Simulation summary

Compound & Space group & Functional & Remark & ΔH$_{f}$ [eV per atom] \\
\hline
monoclinic ordered K$_{2}$Sn$_{0.75}$Si$_{0.25}$O$_{3}$ & No. 6 & r²SCAN & - & -1.96 \\
Mo3WO8 & P-6m2 & PBE+D3(BJ) & - & -1.90 \\
tetragonal InKSe$_{2}$ & No. 122 & MACE-MPA-0 (machine-learned potential) & - & -0.90 \\
In3GaAl4 & Pm & LDA & doubtful: it includes the strain energy of another functional's geometry & 0.12 \\